DFT results

* bare Mo(110) surface, (cyclopentadienyl)tris(dimethylamido)hafnium adsorbed, 1.12 nm² cell: rev-vdW-DF2//r²SCAN+rVV10 (remark: this method missed its lab check on desorption) molecular adsorption energy (negative if bound) -2.89 eV
* gaseous MgF(OH)⁻, doublet, anion of: fluoro(hydroxo)magnesium: ωB97X-D3(BJ) zero-point energy 0.374 eV
* amorphous In-Ga-Zn oxide (In:Ga:Zn = 2:1:2), O atom (bonded to 2 In and 2 Zn; 2.90 Å from the defect) at an O vacancy holding one H (charge +1; as H on metal; the missing O was bonded to 3 In; nearest metals In at 2.1 Å, In at 2.1 Å, In at 2.6 Å, In at 3.3 Å and Zn at 3.5 Å): HSE06 on r²SCAN geometries (remark: such values missed their lab check; a learned potential made the glass) quadrupole coupling C_Q of ¹⁷O -2.20 MHz
* GaP [F-43m], interstitial H at the antiphase boundary on (110), after sliding sideways from the ideal structure, charge +1: HSE06 on r²SCAN geometries (VASP) (remark: not checked against measurements) segregation energy (on the lowest site in the fault, negative if bound) -0.719 eV
* amorphous SiO2 with 4.1 OH/nm², bis(ethylbenzene)molybdenum adsorbed on a full inhibitor layer of bis(dimethylamino)dimethylsilane (bound by SiMe2(NMe2)2 + H* → SiC4H12N* + C2H7N; 2.1 per nm²), 1.45 nm² cell: r²SCAN+rVV10 (remark: not checked against measurements; one patch of a glass that a learned potential made; the slab has a lower form) molecular adsorption energy (negative if bound) -0.73 eV
* amorphous InGaZnO_x (In/Ga/Zn molar ratio 4/1/1), In atom (bonded to 5 O; to 6 O without the defect; 2.56 Å from the defect) at an O vacancy holding one H (charge +1; as H on metal; the missing O was bonded to 2 In, 1 Ga and 1 Zn; nearest metals Ga at 2.0 Å, Zn at 2.2 Å, In at 2.4 Å, In at 2.6 Å and In at 2.8 Å): LAK on r²SCAN geometries (remark: such values missed their lab check, which had only other elements; a learned potential made the glass) quadrupole coupling C_Q of ¹¹⁵In 187 MHz
* HfSiO4 [I41/amd], vacancy of O next to interstitial H, in its lowest form at each charge: HSE06 (remark: the supercell may bias an open shell's anisotropy; not checked against measurements) slope of the formation energy with tensile biaxial strain in the (001) plane (charge -2, Fermi level at the valence band top) 30 meV/%, slope of the formation energy with tensile strain under uniaxial stress along [100] (charge -2, Fermi level at the valence band top, minimum over orientations) -23 meV/%, slope of the formation energy with tensile strain under uniaxial stress along [100] (charge -2, Fermi level at the valence band top, maximum over orientations) 52 meV/%
* a free-standing (011) film of 8 cation layers cut from monoclinic (P21/c) ZrO2, with 1 × (O replaced by 2 Cl) on each face per 38 Å² cell: r²SCAN+rVV10 (remark: not checked against measurements) effective coordination number in cation layer 1 (counted from the surface, mean of both faces) 5.7, effective coordination number in cation layer 2 (counted from the surface, mean of both faces) 6.4, effective coordination number in cation layer 3 (counted from the surface, mean of both faces) 6.7, effective coordination number in cation layer 4 (counted from the surface, mean of both faces) 6.7
* CH2CH(a) → CH2C(a) + H(a) on the Rh(211) facet: RPBE//rev-vdW-DF2 activation barrier from the adsorbed reactant 0.64 eV
* chromium–lanthanum neutral-atom pair in isolation, lowest electronic state found, relative to the separate atoms: scalar-relativistic CCSD(T) (remark: not checked against measurements) interaction energy (1.5 Å apart) 13.14 eV, interaction energy (1.8 Å apart) 1.700 eV, interaction energy (2 Å apart) -0.341 eV, interaction energy (2.2 Å apart) -0.831 eV
* amorphous HfO2 with 6.7 OH/nm², inhibitor layer of aniline (bound by aniline + OH* → C6H6N* + H2O), 1.19 nm² cell: ωB97M-V//r²SCAN+rVV10 (remark: r2SCAN+rVV10 missed its lab check on layers' densities and losses; one patch of a glass that a learned potential made; the full layer is unfavourable at 200 °C and 100 Pa) saturation coverage (until sites run out or further molecules gain over 0.6 eV less than the first) 4.2 molecules per nm²
* monoclinic (P21/c) HfO2 with Si on 6.25% of cation sites, the dopants filling adjacent cation planes in turn, normal to the polar phase's b axis, stress-free, Hf30Si2O64 cell: r²SCAN+rVV10 (remark: not checked against measurements) mean optical permittivity 4.49
* product-side complex on the gas-phase ligand-exchange pathway from AlH(CH3)2 + SiH2Cl2 to Al(CH3)2Cl + SiH3Cl, singlet: PW6B95-D3(BJ)//ωB97X-D3(BJ) (remark: not checked against measurements) enthalpy at 298 K relative to the separated reactants -113.5 kJ/mol
* W [Im-3m], C trapped at a vacancy, C next to 5 W, including the vacancy's formation, C taken from CH4 with release of H2: PBEsol on rescaled r²SCAN geometries (remark: not checked against measurements) solution energy (without zero-point energy) 4.52 eV, solution energy (with zero-point energy from r2SCAN) 3.98 eV
* surface reaction NO(ads) → N(ads) + O(ads) on hexagonal MoSi2(10-11) with Si termination: RPBE//rev-vdW-DF2 (remark: not checked against measurements) reaction energy (each species adsorbed separately) -2.51 eV
* MgNiGe [Pnma]: r²SCAN+SOC (remark: not checked against measurements) Fermi surface area summed over both spins 21.7 Å⁻², mean Fermi velocity 6.06 ×10⁵ m/s, density of states at the Fermi level 0.386 states/(eV atom)